DFT results

Compound, System, Theory, Remark, "Percentage change from bulk in the separation of cation layers 1 and 2 (labelled from the surface inwards, mean of upper and lower faces) [%]", "Percentage change from bulk in the separation of cation layers 2 and 3 (labelled from the surface inwards, mean of upper and lower faces) [%]", "Percentage change from bulk in the separation of cation layers 3 and 4 (labelled from the surface inwards, mean of upper and lower faces) [%]"
free-standing (010) slab of antipolar orthorhombic (Pbca) HfO2 with 6 cation layers, "indexed using lattice parameters 10.0, 5.2 and 5.0 Å, applied biaxial strain of +3%, nothing adsorbed", r2SCAN+rVV10, this method missed its lab check, -1.3, 3.4, -0.4